Simulation summary

According to r2SCAN, ThGaSi (P-4m2) has a bulk modulus of 106 GPa. According to r2SCAN, the (221) surface of Sc3Ni8Zn3Al2 (Pm-3m) (no spin) has an E_surf of 1.8 J/m2. At the r2SCAN+rVV10 level, Ba2Sb (I4/mmm) (remark: the magnetic order is undecided) shows a maximum local magnetic moment of 0.06 Bohr magnetons, a magnetisation μ_0M of 0.03 T and a magnitude of the spin polarization at the Fermi level of 32 %. According to AFQMC on the volume (with the RPA's size correction), Mg8GeSi3O16 (Cm) has an auxiliary-field QMC bulk modulus B of 166 GPa, a V_AFQMC of 9.81 Å^3/atom and a relative change in cell volume on going from DFT to auxiliary-field QMC of 0.4 %. According to r2SCAN, Mn3CoGe4 (R3) has an atomic volume of 14 Å^3/atom. At the r2SCAN level, the Cs3Ag3Bi2 (0001) surface (R-3m) (remark: may be polar) shows an E_surf of 0.3 J/m2. At the r2SCAN+rVV10 level, B2O3 (Cc) shows an E_f of -2.5 eV/atom. As measured, B2O3 (α, hexagonal, P3121) has a formation enthalpy of -302 kcal/mol (298 K). At the r2SCAN+U level, Na3HfWO5 (C2/m) shows a density of 7.07 g/cm^3 and an energy above the lowest-energy combination of other phases of 123 meV atom⁻¹.